Calculated properties

P2O5 (phosphorus(V) oxide) in P4_12_12
functional: DFT (r2SCAN)
density: 3.38 g/cm³
energy above competing phases: 28 meV/atom
cohesive energy: 5.06 eV/atom
measured: P2O5 (M (rhombohedral), R3c): density = 2.284 g/cm³ (293 K, pycnometry); P2O5 (phase not stated): cohesive energy = 3385.8 kJ/mol (atomization enthalpy from thermochemical formation enthalpies)

W2Re2CN in P-6m2
functional: DFT (r2SCAN)
density: 17.97 g/cm³
energy above competing phases: 41 meV/atom
cohesive energy: 7.42 eV/atom
states at Fermi level: 0.31 per eV per atom

BiHf4S3 (bismuth hafnium sulfide) in P-6m2
functional: DFT (r2SCAN)
density: 11.23 g/cm³
energy above competing phases: 96 meV/atom
cohesive energy: 5.81 eV/atom
states at Fermi level: 0.26 per eV per atom

AgCuGeSe3 in Cc
functional: DFT (r2SCAN)
density: 5.66 g/cm³
energy above competing phases: 20 meV/atom
cohesive energy: 3.30 eV/atom